DFT results

1. Ca2InPN4 in Pmn21: DFT-r2SCAN binding energy of a hydrogen-like donor 38.8 meV, orbital radius of a hydrogen-like donor 16.6 Å, static permittivity that screens a point charge 11.1
2. ZnBeTe2 in I-42d: r2SCAN+rVV10 binding energy of a hydrogen-like donor 66.8 meV, orbital radius of a hydrogen-like donor 11.2 Å, static permittivity that screens a point charge 9.4
3. orthorhombic S3SnSr in Pnma: DFT-r2SCAN binding energy of a hydrogen-like donor 43.8 meV, orbital radius of a hydrogen-like donor 9.7 Å, static permittivity that screens a point charge 16.8
4. orthorhombic AsBaKO4 in Pnma: DFT-r2SCAN binding energy of a hydrogen-like donor 94.6 meV, orbital radius of a hydrogen-like donor 7.6 Å, static permittivity that screens a point charge 11.1
5. tetragonal Cd2HgMg2Se5 in I-4m2: r2SCAN+rVV10 binding energy of a hydrogen-like donor 18.0 meV, orbital radius of a hydrogen-like donor 37.7 Å, static permittivity that screens a point charge 10.7
6. wurtzite magnesium telluride in P63mc: r2SCAN+rVV10 binding energy of a hydrogen-like donor 54.6 meV, orbital radius of a hydrogen-like donor 18.3 Å, static permittivity that screens a point charge 7.2
7. rhombohedral DyLiSe2 in R-3m: r2SCAN+rVV10 binding energy of a hydrogen-like donor 26.6 meV, orbital radius of a hydrogen-like donor 14.5 Å, static permittivity that screens a point charge 18.0
8. Ag2HgSiSe3S in P1: DFT-r2SCAN binding energy of a hydrogen-like donor 13.9 meV, orbital radius of a hydrogen-like donor 38.7 Å, static permittivity that screens a point charge 13.4
9. orthorhombic MgSe2Zn in Pmn21: DFT-r2SCAN binding energy of a hydrogen-like donor 40.4 meV, orbital radius of a hydrogen-like donor 22.2 Å, static permittivity that screens a point charge 8.0
10. orthorhombic CdMg2S2Se in Cmc21: r2SCAN+rVV10 binding energy of a hydrogen-like donor 70.4 meV, orbital radius of a hydrogen-like donor 14.1 Å, static permittivity that screens a point charge 7.3
11. orthorhombic N3VZn2 in Cmc21: DFT-r2SCAN binding energy of a hydrogen-like donor 49.0 meV, orbital radius of a hydrogen-like donor 9.0 Å, static permittivity that screens a point charge 16.3
12. tetragonal AsKMg in P4/nmm: DFT-r2SCAN binding energy of a hydrogen-like donor 24.4 meV, orbital radius of a hydrogen-like donor 28.0 Å, static permittivity that screens a point charge 10.6
13. tetragonal Be3Se4Zn in I-42m: r2SCAN+rVV10 binding energy of a hydrogen-like donor 105.8 meV, orbital radius of a hydrogen-like donor 8.3 Å, static permittivity that screens a point charge 8.1
14. monoclinic Ag2In2S3Te in C2: DFT-r2SCAN binding energy of a hydrogen-like donor 14.5 meV, orbital radius of a hydrogen-like donor 46.7 Å, static permittivity that screens a point charge 10.6
15. orthorhombic Mg2S4SeZn3 in Imm2: DFT-r2SCAN binding energy of a hydrogen-like donor 54.5 meV, orbital radius of a hydrogen-like donor 17.0 Å, static permittivity that screens a point charge 7.8
16. MgIn2SnN4 in I-42m: DFT-r2SCAN binding energy of a hydrogen-like donor 10.1 meV, orbital radius of a hydrogen-like donor 61.5 Å, static permittivity that screens a point charge 11.6
17. monoclinic BKSe3Tl2 in P21/m: r2SCAN+rVV10 binding energy of a hydrogen-like donor 28.3 meV, orbital radius of a hydrogen-like donor 13.5 Å, static permittivity that screens a point charge 19.3
18. rhombohedral Mg2SeTe in R3m: r2SCAN+rVV10 binding energy of a hydrogen-like donor 65.9 meV, orbital radius of a hydrogen-like donor 15.5 Å, static permittivity that screens a point charge 7.1
19. monoclinic O6PbTi2 in C2/m: DFT-r2SCAN binding energy of a hydrogen-like donor 12.6 meV, orbital radius of a hydrogen-like donor 17.9 Å, static permittivity that screens a point charge 31.4
20. monoclinic S2TeZn3 in Cc: DFT-r2SCAN binding energy of a hydrogen-like donor 25.6 meV, orbital radius of a hydrogen-like donor 29.2 Å, static permittivity that screens a point charge 9.6
21. tetragonal ThGeO4 (thorium germanate) in I41/a: DFT-r2SCAN binding energy of a hydrogen-like donor 39.6 meV, orbital radius of a hydrogen-like donor 9.7 Å, static permittivity that screens a point charge 18.7
22. chalcopyrite cadmium germanium phosphide in I-42d: DFT-r2SCAN binding energy of a hydrogen-like donor 8.3 meV, orbital radius of a hydrogen-like donor 65.5 Å, static permittivity that screens a point charge 13.2
23. tetragonal BaGe2P2 in P42mc: DFT-r2SCAN binding energy of a hydrogen-like donor 14.5 meV, orbital radius of a hydrogen-like donor 27.0 Å, static permittivity that screens a point charge 18.4
24. cubic AlIn3P4 in P-43m: DFT-r2SCAN binding energy of a hydrogen-like donor 14.4 meV, orbital radius of a hydrogen-like donor 42.8 Å, static permittivity that screens a point charge 11.7